Compound  Space group  Method  Remark  Lowest optical phonon at the zone centre (negative if imaginary) [cm⁻¹]
PuRh3  Pm-3m  PET-OMat-S (machine-learned potential)  -  114.2
rhombohedral Pb<sub>6</sub>SnSSe<sub>6</sub>  R3m, No. 160  DFT (PBEsol)  -  25.75
ScAl6BP8  P3m1  DFT (PBEsol)  -  -25.66
trigonal Ba<sub>3</sub>Ta<sub>2</sub>CrO<sub>9</sub>  P-3m1, No. 164  MACE-MPA-0 (machine-learned potential)  -  86.15
Pd3Pt2Fe3  R-3m  EAM (force field)  not the ground state  72.69
monoclinic Sc<sub>4</sub>GeAsTe<sub>2</sub>  P2/m, No. 10  PET-OMat-S (machine-learned potential)  -  76.54
orthorhombic Cu<sub>2</sub>GeSeTe<sub>2</sub>  Cmc2<sub>1</sub>, No. 36  SevenNet-0 (machine-learned potential)  -  27.03
CaGd3Se4  Cmmm  SevenNet-0 (machine-learned potential)  not the ground state  40.52
rhombohedral ordered In<sub>0.8</sub>Al<sub>0.2</sub>Sb  R-3m, No. 166  PET-MAD-S 1.6 (machine-learned potential)  -  37.26
tetragonal SrNiGa<sub>6</sub>  P4/mmm, No. 123  DFT (PBEsol)  -  65.04
monoclinic C<sub>8</sub>H<sub>5</sub>NiS<sub>5</sub>  P2<sub>1</sub>, No. 4  rVV10  -  22.36
V2WCr2  R-3m  PET-OMat-S (machine-learned potential)  -  202.9